First-principles data

Pd-Co-Sn compound PdCo2Sn2 (space group Pmma) by DFT (r2SCAN) → density of states within about 0.2 eV of the Fermi level 0.593 states/eV per atom, spin polarisation near the Fermi level -27.14 %, largest spin moment on one atom 1.089 μB
Ba-Ni-Al compound Ba2NiAl (space group R3m), on the lattice of Ba2IrAl by DFT (r2SCAN) → density of states within about 0.2 eV of the Fermi level 1.105 states/eV per atom, mean Fermi velocity 2.732 10⁵ m/s, elastic constant C11 16.49 GPa, elastic constant C12 20.72 GPa, elastic constant C13 5.53 GPa, elastic constant C33 25.15 GPa
Hf-Nb-Mo compound HfNb2Mo (space group Immm), on the lattice of TiNb2Mo by r2SCAN-L → density of states within about 0.2 eV of the Fermi level 1.080 states/eV per atom, mean Fermi velocity 4.268 10⁵ m/s
SbSc4Te4 (space group I4/m) by MVS → density of states within about 0.2 eV of the Fermi level 0.364 states/eV per atom
Y-Au-Ag compound YAu4Ag2 (space group I4/mmm) by MN12-L → density of states within about 0.2 eV of the Fermi level 0.478 states/eV per atom
titanium molybdenum arsenide TiMoAs2 (space group Pmc21) by DFT-PBEsol → density of states within about 0.2 eV of the Fermi level 0.435 states/eV per atom
Hf-Mo-In compound Hf2MoIn (space group P4/mmm) by DFT (LDA) → density of states within about 0.2 eV of the Fermi level 0.561 states/eV per atom, mean Fermi velocity 4.305 10⁵ m/s
FeCo2Ga (space group Fm-3m) by PBEsol+SOC → density of states within about 0.2 eV of the Fermi level 0.301 states/eV per atom, largest spin moment on one atom 2.717 μB, largest orbital moment on one atom, in size 0.051 μB
TaV3Ni4 (space group Pmm2) by DFT-PBEsol → density of states within about 0.2 eV of the Fermi level 0.790 states/eV per atom
AlB2-type titanium diboride (space group P6/mmm), +2.25% shear strain between [1-100] and [11-20] by hybrid DFT (HSE06) → density of states within about 0.2 eV of the Fermi level 0.098 states/eV per atom, energy relative to the unstrained cell 4.249 meV/atom, shear stress 7.246 GPa
Sc-Pt-Cu compound Sc2PtCu2 (space group I4/mmm), -1.6% uniaxial strain along [110] by DFT (r2SCAN) → density of states within about 0.2 eV of the Fermi level 0.359 states/eV per atom, energy relative to the unstrained cell 2.413 meV/atom, uniaxial stress, positive in tension -2.981 GPa
L1₀-ordered AgAu by DFT-PBEsol → density of states within about 0.2 eV of the Fermi level 0.291 states/eV per atom, mean Fermi velocity 12.12 10⁵ m/s
ordered SnS1.5Te0.5 (space group P3m1) by DFT (LDA) → density of states within about 0.2 eV of the Fermi level 0.231 states/eV per atom
Cu-Al compound CuAl8 (space group I4/mmm) by HSEsol → density of states within about 0.2 eV of the Fermi level 0.283 states/eV per atom
barium iron cobalt oxide Ba2FeCoO6 (space group Fm-3m) by PBEsol+SOC → density of states within about 0.2 eV of the Fermi level 0.465 states/eV per atom, largest spin moment on one atom 2.618 μB, largest orbital moment on one atom, in size 0.109 μB
Hg2MgSSe2 (space group P-3m1) by DFT-PBEsol → density of states within about 0.2 eV of the Fermi level 0.413 states/eV per atom, elastic constant C11 97.79 GPa, elastic constant C12 60.31 GPa, elastic constant C13 55.44 GPa, elastic constant C33 100.3 GPa, elastic constant C44 -2.72 GPa
Cu-Au-In compound CuAu5In2 (space group Pmm2), +2% biaxial strain in the (010) plane by DFT (r2SCAN) (remark: doubtful: the k-mesh, or the interpolation on it, may be too coarse) → density of states within about 0.2 eV of the Fermi level 0.292 states/eV per atom
NbRh4Al5 (space group P4/mmm) by DFT-PBEsol → density of states within about 0.2 eV of the Fermi level 0.319 states/eV per atom
scandium manganese platinum germanide Sc3Mn2PtGe3 (space group Amm2), no spin by DFT (r2SCAN) → density of states within about 0.2 eV of the Fermi level 0.574 states/eV per atom, energy relative to the ferromagnetic start 1027 meV per Mn atom
AsCuNb6P (space group P-6), +1.2% biaxial strain in the (0001) plane by vdW-DF-cx → density of states within about 0.2 eV of the Fermi level 0.909 states/eV per atom
Hf-Os-Co compound Hf5Os4Co (space group P4/mmm) by HSEsol → density of states within about 0.2 eV of the Fermi level 0.203 states/eV per atom
Mo4AlGeC2 (space group P-6m2), on the lattice of Nb4AlGeC2 by hybrid DFT (HSE06) → density of states within about 0.2 eV of the Fermi level 0.443 states/eV per atom, shear modulus (Hill average) 78.76 GPa, Young's modulus (Hill average) 200.3 GPa, elastic constant C11 251.9 GPa, elastic constant C12 81.64 GPa, elastic constant C13 97.56 GPa
AmO2 (americium(IV) oxide) (space group I41/amd) by DFT-PBEsol (remark: doubtful) → density of states within about 0.2 eV of the Fermi level 0.794 states/eV per atom, spin polarisation near the Fermi level 100 %
Ti-Nb-Mo compound Ti3Nb2Mo2 (space group C2/m) by DFT-PBEsol → density of states within about 0.2 eV of the Fermi level 1.210 states/eV per atom, shear modulus (Hill average) 36.15 GPa, Young's modulus (Hill average) 101.2 GPa, Poisson's ratio (Hill average) 0.400, longitudinal speed of sound in a polycrystal 5.335 km/s, transverse speed of sound in a polycrystal 2.178 km/s